First-principles data

| compound | case | theory | remark | quadrupole coupling C_Q of ¹⁷O [MHz] |
|---|---|---|---|---|
| amorphous InGaZnO4 | O atom (bonded to 2 In and 2 Zn; 3.28 Å from the defect) at an O vacancy holding one H (charge +1; as H on metal; the missing O was bonded to 1 In and 3 Zn; nearest metals Zn at 1.9 Å, Zn at 2.0 Å, In at 2.0 Å, Zn at 2.8 Å and Zn at 3.3 Å) | HSE06 on r2SCAN geometries | such values missed their lab check; a learned potential made the glass; includes a lasting rearrangement of the glass | 2.30 |